First-principles data

crystal, symmetry, functional, result
hexagonal Y4C2TeS, P-6m2, r²SCAN, mean Bader basin volume (Y) 14.8 Å³; mean Bader basin volume (C) 21.8 Å³; mean Bader basin volume (Te) 35.5 Å³; mean Bader basin volume (S) 27.9 Å³
monoclinic YTl2NaCl6, P2_1/c, r2SCAN+rVV10, energy above hull 12 meV/atom; cohesive energy 3.83 eV/atom; density 4.35 g/cm³; formation energy with spin-orbit coupling -1.990 eV/atom